Cl grain-boundary diffusion in fcc Cu along the Σ5 (210)[001] symmetric tilt boundary was studied in DFT-PBEsol (remark: the same calculation in r2SCAN missed its lab check; may depend on the cell's width), where its activation energy in the easiest direction minus the bulk value equals -0.70 eV and its lowest grain-boundary diffusion activation energy relative to bulk, including the segregation energy equals -1.85 eV.